DFT results

Ni4Au2CuAgPb8 (C2/m, #12), at p = 3 GPa; DFT-PBEsol; atomic volume 20.1 Å³ per atom
CaMgTi4O10 (Amm2, #38), uniaxial [001] strain of -1%; DFT-HSE06; lattice parameter along the a axis 11.45 Å; unit cell dimension b 3.729 Å; cell parameter along the c axis 10.37 Å; ρ 3.121 g/cm^3; average distance from each atom to its closest neighbor 1.831 Å; min. O–1NN distance 1.650 Å
Pb3ZnSSe3 (Amm2), at 1 GPa; M11; calculated minimum direct energy gap 5.137 eV
FeIr4Zn2Sn (P4/mmm); MACE-MPA-0 (machine-learned potential) (remark: doubtful: it relaxed to a cell whose proportions differ from the given one's by over 8%); min. optical phonon freq. at Γ (imag. as negative) 80.39 1/cm
ordered In0.25Ga0.75S (R3m, #160); rev-vdW-DF2; atomic volume 23.0 Å³ per atom
CoPd2Cu4 (R3m); DFT-PBEsol; ρ 10.13 g/cm^3; average distance from each atom to its closest neighbor 2.545 Å; lattice parameter along the a axis 2.614 Å; cell parameter along the c axis 43.72 Å; ⟨d_NN⟩ (Cu site, 12-fold coordination) 2.584 Å
TiV2CrC4 (R3m, #160); DFT (LDA); electronic density of states near the Fermi level (within about 0.2 eV) 0.496 states/eV per atom
Ti3VWN5 (R3m, #160); DFT-HSE06; atomic volume 9.2 Å³ per atom
BaSrZr2O6 (R3m, #160); HISS+SOC; calculated minimum direct energy gap 5.677 eV
BaMgZn2 (R3m, #160), uniaxial [0001] strain of -2%; DFT-r2SCAN; atomic volume 27.1 Å³ per atom
TiCu4Cd (F-43m, #216); DFT (LDA); atomic volume 12.9 Å³ per atom
SrSbAsO6 (P312, #149); DFT-HSE06; median of the optical transition energies 11.97 eV
MgAlInGeO6 (R3); MVS; m_e* 0.32 m_e
NiIn2SnO6 (R3, #146); r²SCAN+rVV10; net magnetic moment μ 0.20 μB/atom
V4ZnC2As (P-6m2, #187); DFT-r2SCAN; atomic volume 11.8 Å³ per atom
PbZn4S2Te3 (Cm), on the lattice of CdZn4S2Te3; DFT-r2SCAN; m_e* 0.49 m_e